DFT results

According to r2SCAN+U, Pb3FeF9·H2O [P-1] has a magnetic moment of 0.00 μB/atom.
According to r2SCAN+rVV10 shifted to the HSE06 gap, RbAuSe2 [P4/mbm] has a calculated onset above band gap of 0.42 eV, an onset of direct absorption at 10 per μm of 2.53 eV, a direct absorption at 589 nm of 0.00 per μm and an efficiency of an ideal solar cell 0.5 μm thick by direct absorption of 14.5 %.
According to r2SCAN, La6MgCo2 [Immm] has a calculated band gap of 0.00 eV.
At the r2SCAN level, MgCoCu [Imma] shows an electrons per atom (filled shells, Co 3d) of 7.9, a band centre from the Fermi level (filled shells, Co 3d) of -2.15 eV, an electrons per atom (filled shells, Cu 3d) of 9.8 and a band centre from the Fermi level (filled shells, Cu 3d) of -3.27 eV.
At the r2SCAN+rVV10 level, Ag2ScAlSe4 [Pmn21] shows an electron mass (along a) of 1.2 m_e, an electron mass (along c) of 1.5 m_e and an electron mass (along b) of 4.2 m_e.
At the r2SCAN+rVV10 level, BaZnOTe [P3m1] shows an electrons per atom (filled shells, Te 5s) of 1.9, a band centre from the valence band top (filled shells, Te 5s) of -10.61 eV, an electrons per atom (filled shells, Te 5p) of 5.2 and a band centre from the valence band top (filled shells, Te 5p) of -1.95 eV.
According to r2SCAN+U, Cs2BaNpO5 [Immm] has a largest spin moment within a sphere of 1.04 μB.
At the r2SCAN+rVV10 level, SrSnTe2 [R-3m] shows a shear modulus of 23.9 GPa, a Young's modulus of 60.0 GPa, a Poisson ratio of 0.25, a density of 5.50 g/cm³, a hydrostatic bulk modulus of 40.4 GPa and a universal anisotropy index of 2.1.